First-principles data

| crystal | symmetry | case | theory | remark | result |
|---|---|---|---|---|---|
| diamond cubic Si | Fd-3m | Er on Si's site, charge -1, Er relaxed off the site | DFT (PBEsol) | from a small supercell, whose images affect the defect strongly; rough, as it relaxed to another structure than r2SCAN's; that move may be an artifact of one k-point; rough, as its distortion may be an artifact of one k-point | distance r(Er–Si) to the nearest Si (counting atoms neighbouring Er or its initial position) 2.71 Å; longitudinal spring constant between erbium and its nearest silicon atom among the neighbors of its relaxed and initial positions 6.2 eV/Å²; 2nd shortest Er–Si distance, counting neighbors of Er and of its unrelaxed position 2.75 Å; spring constant for stretching between erbium and the 2nd closest silicon atom adjacent to it or to its initial position 5.9 eV/Å²; Er–Si distance for the 3rd nearest Si atom among the neighbors of Er and of its initial site 2.85 Å; Er–Si stretching force constant for the 3rd nearest Si among the neighbors of Er and of its initial site 4.1 eV/Å² |
| 4H-SiC | - | erbium-on-carbon substitution, 4H, C(k) site, q = +2, 1 unpaired e⁻, off-center Er | r2SCAN meta-GGA | - | distance r(Er–Si) to the nearest Si (counting atoms neighbouring Er or its initial position) 2.35 Å; longitudinal spring constant between erbium and its nearest silicon atom among the neighbors of its relaxed and initial positions 15.5 eV/Å²; 2nd shortest Er–Si distance, counting neighbors of Er and of its unrelaxed position 2.36 Å; spring constant for stretching between erbium and the 2nd closest silicon atom adjacent to it or to its initial position 18.5 eV/Å²; length of each of the 2 shortest Er–C contacts, counting neighbors of Er and of its unrelaxed position 2.45 Å; Er–C bond-stretching force constant k (2 closest C among the neighbours of Er and of its original site) 5.1 eV/Å² |